Simulation summary

Pt3Cd (Pm-3m) was studied in PET-MAD-S 1.6 (machine-learned potential), where its lowest ω_opt(Γ) (< 0 if imaginary) equals 109.6 cm^-1.

Within PBEsol, ScNi5 (Cmmm) is found to have a net spin moment of 0.2 μB/atom.